Task: estimate the PBE result for the (100) surface of V2RhCoGe2 (Pmn21) (5.6 Å film) (remark: doubtful: it includes the strain energy of another functional's geometry).
Answer: surface energy γ 1.8 J/m2